Task: estimate the r2SCAN result for the recoil ejection of CuO from the surface of pristine Cu(111) after an uptake of 9.1 O atoms nm⁻² (collective kick of the CuO unit (shared ligands in) along the surface normal, outward, 6 Cu–Cu, 1 Cu–O and 2 O–Cu bonds to the surface, Cu at −0.75 Å relative to the highest atom, 0.66 nm² cell, 0 K).
Answer: mean Bader charge on the bonded Cu neighbors before the kick 0.49 e and mean Bader charge on the bonded O neighbors before the kick -0.99 e